Calculated properties

We ran mBEEF on NbRhNi in Amm2 and found that its density of states within about 0.2 eV of the Fermi energy is 0.574 states/eV per atom.